First-principles data

BaGaSc (P4/nmm); SevenNet-l3i5 (machine-learned potential) (remark: doubtful: it relaxed to a cell whose proportions differ from the given one's by over 8%); formation energy from the elements -0.43 eV/atom